Simulation summary

## BaSrZnMoO6 (space group F-43m)
DFT-HSE06 results
calculated E_g: 3.72 eV

## rhombohedral Ti2Ge5C7 (space group R3m), +2.4% biaxial strain parallel to (0001), zero out-of-plane strain
rev-vdW-DF2 results
calculated E_g: 0.96 eV